Calculated properties

We ran PBE+D3 on a sheet of Sb2Te2Se (remark: doubtful: the cell and its end members may not have kept one structure) and found that its ΔE_mix vs. isostructural 2D Sb2Se3 and 2D Sb2Te3 is -14.18 meV per atom.